* Al/Ni(111) (single adatom, 1.5% biaxial tensile strain): transition-state theory on r2SCAN+rVV10 with RPBE's prefactor (remark: not checked against measurements; only a scale, as the barrier is under 3 kT) rate per path of hopping in the easiest direction (100 °C) 1.8e+11 s⁻¹, rate per path of hopping in the easiest direction (250 °C) 4.1e+11 s⁻¹, rate per path of hopping in the easiest direction (400 °C) 6.4e+11 s⁻¹